First-principles data

At the r²SCAN with spin–orbit coupling level, TlSe-type KInS₂ (I4/mcm) shows a valence spin splitting of 0.00 meV, a valence spin splitting coefficient α of 0.00 eV Å, a conduction spin splitting of 0.00 meV and a conduction spin splitting coefficient α of 0.00 eV Å. At the r²SCAN with spin–orbit coupling level, AgSb₃S₅ (C2/m) shows a valence spin splitting of 0.00 meV, a valence spin splitting coefficient α of 0.00 eV Å, a conduction spin splitting of 0.00 meV and a conduction spin splitting coefficient α of 0.00 eV Å. According to r²SCAN with spin–orbit coupling, Rb₃Ca₂Br₆F (I4/mmm) has a valence spin splitting of 0.00 meV, a valence spin splitting coefficient α of 0.00 eV Å, a conduction spin splitting of 0.00 meV and a conduction spin splitting coefficient α of 0.00 eV Å. According to r²SCAN with spin–orbit coupling, C₉H₉NO₂S (P-1) has a valence spin splitting of 0.00 meV, a valence spin splitting coefficient α of 0.00 eV Å, a conduction spin splitting of 0.00 meV and a conduction spin splitting coefficient α of 0.00 eV Å. According to r²SCAN with spin–orbit coupling, Au₂O(SeO₃)₂ (Pba2) has a valence spin splitting of 20 meV, a valence spin splitting coefficient α of 0.12 eV Å, a conduction spin splitting of 14 meV and a conduction spin splitting coefficient α of 0.19 eV Å. At the r²SCAN with spin–orbit coupling level, RbK₂Sn₂Cl₇ (Imm2) shows a valence spin splitting of 8 meV, a valence spin splitting coefficient α of 0.32 eV Å, a conduction spin splitting of 110 meV and a conduction spin splitting coefficient α of 1.4 eV Å. At the r²SCAN with spin–orbit coupling level, Na2CdSnCl6 (R3) shows a valence spin splitting of 0.00 meV, a conduction spin splitting of 0.00 meV and a conduction spin splitting coefficient α of 0.10 eV Å. At the r²SCAN with spin–orbit coupling level, CsLuSe₂ (P6₃/mmc) shows a valence spin splitting of 0.00 meV, a valence spin splitting coefficient α of 0.00 eV Å, a conduction spin splitting of 0.00 meV and a conduction spin splitting coefficient α of 0.00 eV Å. According to r²SCAN with spin–orbit coupling, PbHgI2 (R3m) has a valence spin splitting of 0.00 meV, a conduction spin splitting of 0.00 meV and a conduction spin splitting coefficient α of 0.07 eV Å. According to r²SCAN with spin–orbit coupling, CsK(OH)I (P2₁/m) has a valence spin splitting of 0.00 meV, a valence spin splitting coefficient α of 0.00 eV Å, a conduction spin splitting of 0.00 meV and a conduction spin splitting coefficient α of 0.00 eV Å. According to r²SCAN with spin–orbit coupling, NaCaRhH6 (F-43m) has a valence spin splitting of 25 meV and a conduction spin splitting of 0.00 meV. According to r²SCAN with spin–orbit coupling, C₁₀H₁₀O₆ (P-1) has a valence spin splitting of 0.00 meV, a valence spin splitting coefficient α of 0.00 eV Å, a conduction spin splitting of 0.00 meV and a conduction spin splitting coefficient α of 0.00 eV Å.